DFT results

β-Si3N4 (P63/m), interstitial N, charge 0, spin 1/2, about Cs symmetry, nucleus: N with 1 N at 1.31 Å and 2 Si at 1.68 to 1.83 Å, part of the defect and with the most spin
functional: PBEsol on HSE06 geometries
isotropic ¹⁴N hyperfine coupling a: 6.61 MHz
axial ¹⁴N hyperfine coupling b (A∥ = a + 2b): 21.5 MHz
quadrupole coupling eQVzz/h of ¹⁴N: -3.50 MHz
net spin on the atom (in its Voronoi cell): 0.424 electrons

wurtzite gallium nitride (P63mc), N-on-Ga antisite, charge +1, spin 1/2, about C3v symmetry, nucleus: N with 3 Ga at 1.87 Å, 2.5 Å from the atom with the most spin
functional: r2SCAN on HSE06 geometries
remark: in a test radical the isotropic part was over 25% off the all-electron value
isotropic ¹⁴N hyperfine coupling a: 35.0 MHz
axial ¹⁴N hyperfine coupling b (A∥ = a + 2b): 10.6 MHz